According to DFT-r2SCAN, Hg3AsS4Br [P63mc] has an electron effective mass m* of 0.37 mₑ. According to DFT-r2SCAN, Ni3 Si2 [Pnma] has an unscreened Drude ħω_p of 4.08 eV, a smallest principal Drude plasma energy ħω_p of 3.08 eV, a lowest-energy plasmon of 19.54 eV, a plasmonic FOM (−Re ε/Im ε) at 633 nm of 0.33, an α_s (opaque sample) of 40 % and a luminous transmittance T_lum for a 10 nm thin film of 35 %. According to DFT-r2SCAN, Pd2Pt9Sb [P4/mmm] (remark: metallic, and in good metals electrons carry most of the heat) has a bulk-to-shear modulus ratio of 5.23, a longitudinal sound velocity of 3.98 km/s, a v_t of 1.56 km/s, an average sound velocity of 1.76 km/s, a T_D of 210 K and a minimum lattice thermal conductivity of 0.63 W/m·K. According to r2SCAN+rVV10, Ba1 Ni1 Sc1 Se3 [P1̄] has an average volume per atom of 24.5 Å3/atom. At the r2SCAN+rVV10 shifted to the HSE06 gap level, Fr2 H3 Rb1 [I4/mmm] shows an ordinary refractive index at 589 nm of 1.84 and a refractive index n in the crystallographic c direction at λ = 589 nm of 1.82. At the r2SCAN+rVV10 level, C₁₄H₁₁ErN₂O₁₁ [P1̄] shows a ⟨V_Bader⟩(N) of 12.3 Å^3, a ⟨V_Bader⟩(H) of 3.2 Å^3, a ⟨V_Bader⟩(Er) of 12.1 Å^3, a ⟨V_Bader⟩(C) of 8.4 Å^3 and a ⟨V_Bader⟩(O) of 15.9 Å^3. According to r2SCAN shifted to the HSE06 gap, Ba2 O8 Ti3 [C2/m] has a refractive index in the long-wavelength limit of 2.06, an ion-clamped dielectric constant of 4.25, an index of refraction at 589 nm of 2.12, a birefringence Δn at long wavelengths of 0.113, a Δn(589 nm) of 0.128 and an Abbe number of 26. At the DFT-r2SCAN level, Ag2 Y1 Zn4 [I4/mmm] shows an average volume per atom of 17.1 Å3/atom. According to r2SCAN shifted to the HSE06 gap + spin-orbit coupling, Cs1 La1 Po2 [R3̄m] has an ordinary refractive index at 589 nm of 3.55 and a refractive index n in the crystallographic c direction at λ = 589 nm of 2.96. At the r2SCAN+rVV10 level, Mg1 Te2 Tl2 [Ibam] shows a band center ε_5p − E_VBM of occupied Te states of -1.75 eV. According to r2SCAN + spin-orbit coupling, Al1 H1 I1 [P1̄] has a magnitude of the valence-band spin splitting of 0.00 meV, a VB spin-splitting coefficient α of 0.00 eV Å, a conduction band spin-splitting energy of 0.00 meV and a k-linear conduction-band spin-splitting coefficient of 0.00 eV Å. At the DFT-r2SCAN level, Ba1 H6 Rb1 Rh1 [F4̄3m] shows a highest H NQR frequency of 0.053 MHz. At the r2SCAN+rVV10 level, Pt1 Se4 Sn1 [C2/m] shows a m*_DOS,h of 0.61 mₑ, a 300 K effective density of valence-band states N_V of 1.2e+19 cm⁻³ and a VB1–VB2 splitting of 0.52 eV. At the DFT-r2SCAN level, Al1 La14 Y1 [P4/mmm] shows a V_zz(Al) of -0.41 ×10²¹ V/m², an Al quadrupolar asymmetry parameter η_Q of 0.00, a magnitude of C_Q(Al) of 1.44 MHz and a highest Al NQR frequency of 0.433 MHz. According to r2SCAN+U+rVV10 shifted to the HSE06 gap, Cr3 I7 Te1 [P3m1] has an ordinary refractive index at 589 nm of 3.29 and a refractive index n in the crystallographic c direction at λ = 589 nm of 3.36. According to DFT-r2SCAN, Pt1 Ti6 Zn1 [Pm3̄] has a V_zz(Ti) of 4.38 ×10²¹ V/m², a Ti quadrupolar asymmetry parameter η_Q of 0.75, a magnitude of C_Q(Ti) of 26.1 MHz, a highest Ti NQR frequency of 5.26 MHz and a V_zz(Zn) of 0.00 ×10²¹ V/m². According to DFT-r2SCAN, Ag1 Au6 Mg1 [P6̄m2] has an average partial charge on magnesium by Bader partitioning of 1.65 e, an average partial charge on silver by Bader partitioning of 0.30 e and an average partial charge on gold by Bader partitioning of -0.33 e. At the DFT-r2SCAN level, Rh1 S8 Ti4 [C2/m] shows an average volume per atom of 17.8 Å3/atom. According to DFT-r2SCAN, Al7 Ga1 La8 O24 [Pm3̄m] has a heat of formation of -3.53 eV per atom. At the r2SCAN+rVV10 level, KGe2Te4 [Cm] shows a K 3p electron count per atom (filled states) of 6.0, a band center ε_3p − E_VBM of occupied K states of -13.67 eV, a Ge 4s electron count per atom (filled states) of 1.5, a band center ε_4s − E_VBM of occupied Ge states of -8.56 eV, a Ge 4p electron count per atom (filled states) of 2.4 and a Te 5s electron count per atom (filled states) of 1.8. At the DFT-r2SCAN level, Al1 In1 Y2 [P4/mmm] shows a reflectivity for light of wavelength 450 nm of 61 %, a reflectivity for light of wavelength 550 nm of 61 %, a reflectivity for light of wavelength 633 nm of 62 % and a reflectivity for light of wavelength 650 nm of 62 %. According to DFT-r2SCAN, H1 K3 O11 S3 [P2₁/c] has a H–O nearest-neighbor distance of 1.01 Å, a S–O nearest-neighbor distance of 1.45 Å and a K–O nearest-neighbor distance of 2.68 Å. According to DFT-r2SCAN, Cu2 P1 Sn1 [Pmmn] has an average volume per atom of 16.3 Å3/atom. At the DFT-r2SCAN level, F8 Hg1 Rb3 Tl3 [R3̄m] shows a ΔE_hull of 59 meV/atom, a cohesive energy per atom of 3.28 eV per atom, a volumetric mass density of 5.98 g/cm^3 and a formation energy with SOC of -2.170 eV per atom.